{"compound": "4H-SiC", "system": "point defect Ta_C, 4H polytype, quasi-cubic (k) C site, charge +3, Ta relaxed off the site, like an interstitial beside a vacancy", "method": "DFT-PBEsol", "remark": "from a small supercell, whose images affect the defect strongly", "on-site force constant of Ta along the softest direction [eV/Å²]": 25.5, "intermediate principal on-site spring constant k_mid of tantalum [eV/Å²]": 38.0, "maximum principal value of the onsite force-constant tensor Φii of the tantalum atom [eV/Å²]": 38.7}